Task: estimate the PBEsol result for the (100) surface of Ca2CdAsBi (Cmc21) (6.7 Å film).
Answer: E_surf 0.8 J/m²

Task: estimate the PBEsol result for F substituting for O (next to 2 Ge) in YAlGeO5 (Pbam) (1 in 20).
Answer: substitution energy E_sub 1.6 eV

Task: estimate the PET-MAD-S 1.6 (machine-learned potential) result for rhombohedral NaHgF3 (R3c) (remark: without LO-TO splitting).
Answer: highest Γ-point phonon frequency 406 cm⁻¹

Task: estimate the PBEsol result for TlCO2H (Pnna).
Answer: V/N 16 Å³/atom

Task: estimate the MACE-MPA-0 (machine-learned potential) result for a (10-11) slab of rhombohedral Fe2Co2Al (R-3m) (9.9 Å thin film).
Answer: E_surf 2.7 J/m²

Task: estimate the PBEsol result for the point defect Ba_K (7-fold site) in monoclinic K2HSBr (P2_1/m) (1/12 substitution) (remark: doubtful: the moment doesn't fit the electron count, so bands are partly filled on this k-mesh).
Answer: calculated widest DOS gap near the Fermi level EF 3.243 eV and calculated energy separation between the highest filled and lowest empty states 0.000 eV

Task: estimate the r²SCAN+D3(BJ) result for the point defect N_O (6-fold site) in monoclinic Cs2CaCd2O4 (C2/m) (1/12 substitution).
Answer: substitution energy E_sub 4.8 eV

Task: estimate the r²SCAN result for orthorhombic V2Rh3 (Immm).
Answer: V/N 14 Å³/atom

Q: What does PET-OMAD-S (machine-learned potential) give for a (10-10) slab of hexagonal Ca2PdAl3 (P6_3/mmc) (9.7 Å thin film)?
A: The E_surf is 0.9 J/m².

Task: estimate the r²SCAN+SOC result for a (110) slab of tetragonal Ti2In3 (P4/m) (9.5 Å thin film).
Answer: calculated band gap Eg 0.0 eV

Task: estimate the PBEsol result for orthorhombic MgHg2Te3 (Imm2).
Answer: compression modulus 40 GPa

Task: estimate the LDA result for a (001) slab of orthorhombic Ca2MgO3 (Immm) (9.8 Å thin film).
Answer: ionization potential 3.8 eV